Computed values

HSE06 hybrid DFT run on monoclinic hafnium(IV) oxide [P2_1/c], nearest-neighbor Sr_{Hf}–Ti_{Hf} pair, charge -1, spin 1/2, about C1 symmetry, nucleus: Hf with 7 O at 1.98 to 2.31 Å, 2.2 Å from the atom with the most spin (remark: this charge is never the stable one; the isotropic part lacks core polarization) finished: ¹⁷⁷Hf Fermi contact hyperfine interaction = -19.9 MHz, ¹⁷⁷Hf dipolar HFC A_dip (A∥ = A_iso + 2A_dip) = 0.66 MHz
HSE06 hybrid DFT run on ordered Hf0.5Zr0.5O2 [Pc], nearest-neighbor W_{Hf}–H_{i} pair, polar orthorhombic phase, Hf and Zr in alternate (001) planes, charge +1, spin 1, about C1 symmetry, nucleus: Hf with 7 O at 2.04 to 2.24 Å, 3.42 Å from the atom with the most spin (remark: hardly checked against measurements for such a metal; the isotropic part lacks core polarization) finished: ¹⁷⁷Hf Fermi contact hyperfine interaction = 9.15 MHz, ¹⁷⁷Hf dipolar HFC A_dip (A∥ = A_iso + 2A_dip) = 0.41 MHz